GGA-PBE gives Pd3Ni3GeSi2 in P-6 an energy of formation of -0.56 eV per atom.
GGA-PBE gives Ta2NbN3 in P-62m, #189 ((0001) biaxial strain, ε = -1%) a volume of 10.7 Å³ per atom.
PET-OMAD-S (machine-learned potential) predicts that a sheet of HfSeTe has a mean in-plane Young's modulus of the sheet of 48.48 N/m.
LDA gives In3GaP3Sb in Pm, #6 ([010] axis strained uniaxially by +1%) a volume of 25.7 Å³ per atom.
LDA predicts that ReSeO6 in P6/mmm, #191 has a volume of 14.0 Å³ per atom.
LDA gives ordered W0.5Mo0.5N in P3m1, #156 a density of states within about 0.2 eV of the Fermi level of 0.343 states/eV per atom.
PET-OMat-S (machine-learned potential) predicts that Pt2Ni2GeSi3 in Pm (+1% biaxial strain in the (010) plane) has a volume of 14.2 Å³ per atom.
r²SCAN predicts that ScCd2InO5 in P63/mmc has a lattice constant a of 3.517 Å, a lattice constant c of 24.35 Å, a density of 5.915 g/cm³ and a mean distance to the nearest neighbour of 2.154 Å.
PET-OMAD-S+D3(BJ) (machine-learned potential) predicts that HfSnS2Se2 in Pm, #6 (remark: without LO-TO splitting) has a top optical phonon of 315 cm⁻¹.
PBE+D3(BJ) predicts that InGa2AlS4 in P3m1, #156 has a hole mass (harmonic mean over directions) of 0.530 m_e.
MACE-MPA-0 (machine-learned potential) gives ordered W0.5Mo0.5Al5 in P312, #149 ((0001) biaxial strain, ε = -2%) an energy relative to the unstrained cell of 11.30 meV/atom and a mean in-plane stress, positive in tension of -6.278 GPa.
r²SCAN predicts that B20 RuGe has a volume of 14.3 Å³ per atom.